Simulation summary

[DFT (PBEsol)] magnesium aluminum oxide (Mg3Al2O6) (R3m, rhombohedral), +1.6% equibiaxial strain in (0001), other strain components zero (remark: doubtful): hole mass (harmonic mean over directions) = 2.432 m_e
[DFT-LDA] Al3V3N8 (P-6) (remark: without LO-TO splitting): highest zone-center phonon frequency = 954 cm⁻¹
[PBE0@PBE] HfSSe (P3m1, trigonal), +4.5% uniaxial strain parallel to [0001]: calculated band gap = 1.94 eV
[MACE-MPA-0 (machine-learned potential)] Ge2STe (Cm), -3% biaxial strain in the (100) plane: volume = 24.6 Å³ per atom
[DFT (PBE)] VW3Ge2Si6 (Cm, monoclinic): density of states within about 0.4 eV of the Fermi level = 0.262 states/eV per atom
[DFT (PBEsol)] ordered Cd0.5Zn0.5O (R3m, rhombohedral), +1% equibiaxial strain in (0001), other strain components zero: energy relative to the unstrained cell = 1.885 meV/atom, mean in-plane stress, positive in tension = 2.356 GPa
[PET-OMat-S (machine-learned potential)] TaNb2CN2 (Imm2, orthorhombic), -1% (010) biaxial strain: volume = 11.0 Å³ per atom
[HSE06@PBE] bismuth sulfide (Bi2S3), 2D sheet, using the Bi2Se3 cell parameters: ionization potential = 6.30 eV
[PBE+D3(BJ)] ordered Mg0.125Zn0.875O (Cm, monoclinic), uniaxial [100] strain of +3%, laterally clamped: hole mass (harmonic mean over directions) = 0.577 m_e, energy relative to the unstrained cell = 6.646 meV/atom, uniaxial stress, positive in tension = 5.631 GPa
[PBE+D3(BJ)] WAsBr (P-6m2), at 6 GPa: change in volume = -7.321 %
[DFT-LDA] zinc-blende AlSb, -3% (001) biaxial strain: density = 4.428 g/cm³, mean distance to the nearest neighbour = 2.628 Å, shortest distance from Sb to its first shell of neighbours = 2.628 Å, longest distance from Sb to its first shell of neighbours = 2.628 Å, strain normal to the (001) plane = 2.972 % [lab value: unstrained AlSb (cubic, F-43m): density = 4.26 g/cm³ (298 K)]
[PW91] hafnium niobium carbide (HfNbC2) (P-6m2, hexagonal): calculated band gap = 0.00 eV